Q: What does B3LYP-D4/C-PCM with no outer waters give for aqueous [Cu(C6H4O2)2]³⁻ (roughly seesaw, singlet, ligand bound by 4 phenolic O; ligand, in any protonation state: catecholate)?
A: The ZPE is 444.8 kJ/mol and the co-ordination number of the copper centre is 4.